We ran DD-PBE0 on HSE06 geometries on C(O)–F(O) in monoclinic zirconia (charge 0, spin 1/2, on the O site with 4 Zr at a mean 2.21 Å and the O site with 3 Zr at a mean 2.09 Å, about C1 symmetry, nucleus: Zr with 5 O at 2.03 to 2.30 Å, 1 C at 2.20 Å and 1 F at 2.35 Å, 2.2 Å from the atom with the most spin) (remark: this charge is never the stable one; the isotropic part is numerically unsure by about 3 MHz; the isotropic part lacks core polarization) and found that its a_iso(⁹¹Zr) is -26.4 MHz. We ran r2SCAN on HSE06 geometries on Al(Zr)–F(O) in ordered Hf0.5Zr0.5O2 (No. 7) (polar orthorhombic phase, Hf and Zr in alternate (001) planes, charge -1, spin 1/2, on the O site with 1 Hf and 2 Zr at a mean 2.11 Å, about C1 symmetry, nucleus: Zr with 6 O at 2.08 to 2.44 Å and 1 F at 2.47 Å, with the most spin) (remark: hardly checked against measurements for such a metal; much of the isotropic part may be the PAW potential's error; the isotropic part is numerically unsure by about 3 MHz; the orbital term is left out, and may be large; the isotropic part lacks core polarization; in a test radical the isotropic part was over 25% off the all-electron value) and found that its a_iso(⁹¹Zr) is 47.6 MHz.